Calculated properties

crystal; symmetry; system; functional; result
La3Cu4As4O2; I4/mmm; (103) surface; r²SCAN; electron work function 4.60 eV
PbSnTeSe; R3m; -; HSE06+D3; formation enthalpy -0.44 eV/atom
K₄MnBr₆(10-11) surface; R-3c; -; r²SCAN; specific surface energy 0.21 J/m2
Mg₃Ag; P6₃/mmc; -; r²SCAN; volume 19.8 Å³ per atom
Ti2ZnN; Cmcm; (150) surface; r²SCAN; specific surface energy 1.78 J/m2
MgZn7Se8; F-43m; -; HSE06; "bandgap calculated with spin–orbit coupling (SOC) 2.28 eV; mass density 4.91 g cm⁻³; energy above the lowest-energy combination of other phases 8 meV per atom"
MgZn₃O₄(010) surface; Pmn2₁; -; r2SCAN+rVV10; ionization potential 6.18 eV
ScAlCO; P6₃mc; -; HSE06; magnetic moment 0.00 μB per atom
LaPtI; P-3m1; -; HSE06; calculated Eg (direct) 1.53 eV
Y2Mg3In3; Pmmm; -; r²SCAN; "mass density 5.12 g cm⁻³; energy above the lowest-energy combination of other phases 24 meV per atom; cohesive energy of the solid 3.00 eV/atom; electronic density of states at the Fermi level N(EF) 0.42 per eV per atom"
W₂CuAl₅; P-4m2; element: W; r2SCAN, harmonic; "softest optical mode frequency at the Γ point (r2SCAN, negative for an unstable mode) 112 cm⁻¹; highest Γ-point phonon frequency without LO-TO splitting (r2SCAN) 423 cm⁻¹; DFT (r2SCAN) frequency of the lowest-lying period-doubling lattice mode (imaginary taken as negative) 69 cm⁻¹; wavenumber of the largest imaginary mode at the r²SCAN level (written as negative, 0 if absent) 0 cm⁻¹; highest r2SCAN phonon frequency 463 cm⁻¹; average phonon frequency (r2SCAN) 252 cm⁻¹"
NaFe₂Mo₂O₈(OH)·H₂O; Cm; -; time-dependent r2SCAN; energy loss at the strongest EEL peak by time-dependent density functional theory 21.9 eV